BaHfP₂ (No. 166); HSE06; formation energy -1.28 eV/atom
AlCd₂O₄ (No. 139); vdW-DF (remark: doubtful: it includes the strain energy of another functional's geometry); formation energy -1.65 eV/atom
Se₂Sn (No. 205); rSCAN (remark: doubtful: it includes the strain energy of another functional's geometry); formation energy -0.21 eV/atom; vs experiment: Se2Sn (P-3m1): formation enthalpy = -124.7 kJ/mol (298 K)
Pt₃Se₅Te₃Zr (No. 156); vdW-DF-cx (remark: doubtful: it includes the strain energy of another functional's geometry); formation energy -0.44 eV/atom